Computed values

| formula | space group | system | theory | result |
|---|---|---|---|---|
| In5P2As2Sb | Imm2 | - | r²SCAN | softest optical mode frequency at q = 0 (negative if unstable) 40.86 cm-1; mean phonon thermal conductivity κph at a temperature of 300 K 13.93 W m-1 K-1; Tr(κL)/3 at 300 K with zero isotopic mass variance 13.97 W m-1 K-1 |
| HfSiO4 | I41/amd | +2% biaxial strain in the (110) plane | HSE06 | softest optical mode frequency at q = 0 (negative if unstable) 140.6 cm-1 |
| BaMg₂Au₂ | I4/mmm, #139 | - | GGA-PBEsol | softest optical mode frequency at q = 0 (negative if unstable) 66.30 cm-1; phonon-induced electrical resistivity parallel to the basal plane at 300 K 13.08 μΩ-cm; phonon-limited resistivity along the c axis at 300 K 15.75 μΩ-cm; electron-phonon coupling strength λ 0.277; electron MFP at 300 K 11.57 nm |
| BaSr₃O₄ | Pm3̄m, #221 | 4 GPa | GGA-PBEsol | softest optical mode frequency at q = 0 (negative if unstable) 74.08 cm-1; mean phonon thermal conductivity κph at a temperature of 300 K 5.589 W m-1 K-1; Tr(κL)/3 at 300 K with zero isotopic mass variance 5.601 W m-1 K-1 |
| V5Pd | Cmmm | - | MACE-MPA-0 (machine-learned potential) | softest optical mode frequency at q = 0 (negative if unstable) 110.5 cm-1 |
| VRuPt₂ | P4/mmm, #123 | - | PET-OMat-S (machine-learned potential) | softest optical mode frequency at q = 0 (negative if unstable) 79.50 cm-1 |
| anti-ReO3 Cu₃N | - | under biaxial strain of +0.75% in the (001) plane | HSE06 | softest optical mode frequency at q = 0 (negative if unstable) 105.1 cm-1 |
| CuAg₃Si₂Se₆ | P1, #1 | - | GGA-PBEsol | softest optical mode frequency at q = 0 (negative if unstable) 28.08 cm-1 |